When CsH3As4O12 in P1 is calculated with r2SCAN with spin–orbit coupling, the valence spin splitting is 0.00 meV and the conduction spin splitting is 0.00 meV.
When Ca2Ag6In in P-3m1 is calculated with DFT-r2SCAN, the energy of formation is -0.23 eV/atom.
We ran DFT-HSE06 on Tl2CeSnTe4 in P2/m and found that its calculated band gap is 0.00 eV.
When BaAg2RuF8 in P2/m is calculated with r2SCAN shifted to the HSE06 gap, the refractive index at 589 nm (at 32° from a) is 1.73, the refractive index at 589 nm (along b) is 1.78 and the refractive index at 589 nm (at 37° from c) is 1.93.
When Ag2PtBr5 in Cmcm is calculated with r2SCAN+rVV10, the wavelength (dip in reflectance) is 420 nm and the reflectance (dip in reflectance) is 17 %.
When Ba2ZnGa in R3m is calculated with r2SCAN+rVV10, the hydrostatic bulk modulus is 14.8 GPa.
When Tl3LaNp2S6 in C2/m is calculated with r2SCAN+rVV10, the hole mass (along b) is 7.5 m_e, the hole mass (at 9° from a) is 10 m_e and the hole mass (at 9° from the normal to the ab plane) is 44 m_e.
We ran DFT-r2SCAN on Sc2Pt9Ag in P4/mmm and found that its nearest neighbours (Sc–Pt) is 2.78 Å, its nearest neighbours (Pt–Pt) is 2.80 Å and its nearest neighbours (Pt–Ag) is 2.81 Å.
As measured, ZnTiO3 (R-3) has a band gap of 3.1 eV. When ZnTiO3 in R-3c is calculated with DFT-r2SCAN, the calculated least direct gap is 2.86 eV.
We ran DFT-r2SCAN on ScIr2Ga4 in R-3m and found that its colour CIELAB (L*) is 72, its colour CIELAB (a*) is 2, its colour CIELAB (b*) is -6 and its colour CIELAB (C*) is 6.
We ran DFT-r2SCAN on Na2GeOsO6 in P1 and found that its mean electron mass is 4.40 m_e.
When MgV2O2F6 in C2 is calculated with r2SCAN+U, the energy of formation is -3.05 eV/atom.